Simulation summary

Task: estimate the DD-RSH-CAM result for the point defect Nᵢ in rhombohedral AlF₃.
Answer: shortest N–F bond length, q = +1 1.37 Å, shortest N–F bond length, q = 0 1.32 Å and shortest N–F bond length, q = -1 1.43 Å

Task: estimate the DD-RSH-CAM result for the point defect N_F in sellaite (MgF₂).
Answer: shortest N–F bond length, q = +3 1.30 Å, N dopant offset from the lattice site at q = +3 1.68 Å, shortest N–F bond length, q = +1 1.45 Å, N dopant offset from the lattice site at q = +1 0.78 Å, shortest N–Mg bond length, q = 0 2.05 Å and N dopant offset from the lattice site at q = 0 0.13 Å